compound  space group  functional  highest zone-centre vibration of the computed cell [cm⁻¹]
AlPS<sub>2</sub>Te<sub>2</sub>  P1, no. 1  r2SCAN  502.6
HgMgGe<sub>2</sub>As<sub>4</sub>  I-4, no. 82  HSE06  297.2